First-principles data

tetragonal ZnAu₂SiSe₄ (space group I-4) by DFT-r2SCAN → magnetization M 0.0 μ_B/atom